Calculations on a neutral Mn antisite on the Sb site in monoclinic MnSbSe2I in C2/m (30 atoms/cell) with r²SCAN yield a total magnetization of the cell of 34 Bohr magnetons and a largest local magnetic moment (spin contribution) of 4.455 Bohr magnetons.
Calculations on Al at the Mo position (next to 6 Se) in trigonal Mo2Se3Te in P3m1 (substitution level 1/8) with GGA-PBE (remark: doubtful) yield a total magnetization of the cell of 0.318 Bohr magnetons and a largest local magnetic moment (spin contribution) of 0.076 Bohr magnetons.
Calculations on Re substituting for Mo in WMoS2Te2 in P-6m2 (under -1.6% of biaxial strain in the (0001) plane (on the ordered crystal's own axes), 1 in 4) with PBE+rVV10L+U (remark: doubtful) yield a total magnetization of the cell of 0.252 Bohr magnetons and a largest local magnetic moment (spin contribution) of 0.132 Bohr magnetons.
Calculations on Zn at the Al position in tetragonal YGaAl2N4 in P-42m (substitution level 1/8) with GGA-PBEsol (remark: doubtful: the moment doesn't fit the electron count, so bands are partly filled on this k-mesh) yield a total magnetization of the cell of 0.794 Bohr magnetons and a largest local magnetic moment (spin contribution) of 0.082 Bohr magnetons.
With r²SCAN, we obtain for a neutral O vacancy (6-fold site) in Sr2ZnMoO6 in I4/m (30-atom cell) a total magnetization of the cell of 2 Bohr magnetons.
With GGA-PBEsol, we obtain for Ta at the Ti position (site 2 of 3) in trigonal TiSiC2 in P3m1 (substitution level 1/9) (remark: doubtful: the moment doesn't fit the electron count, so bands are partly filled on this k-mesh) a total magnetization of the cell of 0.747 Bohr magnetons and a largest local magnetic moment (spin contribution) of 0.163 Bohr magnetons.
With r2SCAN+rVV10, we obtain for Se substituting for N (site 2 of 6) in AlB5N6 in Cm (1 in 18) a total magnetization of the cell of 1 Bohr magnetons and a largest local magnetic moment (spin contribution) of 0.162 Bohr magnetons.
Calculations on C at the N position (site 3 of 4) in alpha-Ge3N4 (substitution level 1/16) with GGA-PBEsol yield a total magnetization of the cell of 1 Bohr magnetons and a largest local magnetic moment (spin contribution) of 0.420 Bohr magnetons.